First-principles data

BaSi2 [P4332], Ti substituting for Ba, 1 in 8 by r²SCAN (remark: doubtful: it includes the strain energy of another functional's geometry) -> substitution energy E_sub 2.62 eV
Ge5Si [P2_1/m, #11], (100) facet, film thickness: 13.8 Å, termination: H by HSE -> film thickness t between the outermost non-hydrogen atom centers 12.64 Å, closest contact distance among atoms other than hydrogen 2.392 Å
GeNi3Si2 [P2_1/m, #11], (001) facet, d_slab = 7.9 Å by GGA-PBEsol -> surface energy γ 1.95 J m⁻²
HfIr3Ru3Sc3Zr2 [Imm2, #44] by PET-OMat-S (machine-learned potential) -> aggregate shear-wave velocity VS 2.692 km s⁻¹, θD from the mean sound velocity 347.3 K
CoGe2Hf3 [Pnma, #62], (100) facet, d_slab = 5.3 Å by r2SCAN+rVV10 -> workfunction 4.26 eV
Bi4Mg2Ni4TiZr [I-4, #82] by PET-OMat-S (machine-learned potential) -> G_VRH 48.48 GPa, polycrystalline Young's modulus (Hill) 123.5 GPa, ω_max(Γ) of the simulation cell 233.6 cm⁻¹, enthalpy of mixing ΔH_mix from the I-42d end members MgZrNi2Bi2 and MgTiNi2Bi2 3.048 meV/atom, Poisson's ratio from the Hill-averaged bulk and shear moduli 0.274, speed of sound (longitudinal, polycrystalline) 4.220 km s⁻¹
CoFe4Mn3 [C2/m, #12], H_i^0 center, cell size N_atoms = 32 by r2SCAN+rVV10 (remark: doubtful: the cell may not be fully relaxed) -> DOS within ~0.4 eV of EF 0.801 states/eV per atom, electron spin polarization in an energy window around EF -42.54 %, net spin magnetisation per cell 90.34 μ_B, largest local magnetic moment (spin contribution) 3.503 μ_B
AgAl2Co [Fm-3m, #225] by GGA-PBEsol -> formation enthalpy -0.21 eV/atom
AsAu3Ba6Sb2 [Immm, #71] by MGGAC (remark: doubtful) -> hole effective mass (harmonic mean over directions) 0.499 m0
C6Hf3NbTa2 [P-3m1, #164], Ta_Hf^0 center (site 2 of 2), cell size N_atoms = 36 by r²SCAN -> avg. 1NN radial relaxation around the defect (+ outward, − inward) -0.030 Å, largest atomic shift in the host crystal 0.032 Å
Mg4IrPtIn2 [P-6m2], (11-20) surface, 6.9 Å film by HSE -> workfunction 4.14 eV
BaCaF2 [R-3m], (10-10) surface, 3.8 Å film by GGA-PBEsol -> surface energy γ 0.47 J m⁻²